DFT results

Q: What does DFT-PBE give for SnZrPb2O6 (space group R3m, rhombohedral) (under biaxial strain of +0.8% in the (0001) plane)?
A: The directionally averaged hole effective mass (harmonic mean) is 0.861 m_e.

Q: What does GFN1-xTB (tight binding) give for WMoSe4 (space group P-6m2) (-0.8% biaxial strain in the (0001) plane)?
A: The directionally averaged hole effective mass (harmonic mean) is 0.720 m_e, the E_strain is 1.338 meV atom⁻¹ and the average in-plane normal stress (+ tensile, − compressive) is -1.428 GPa.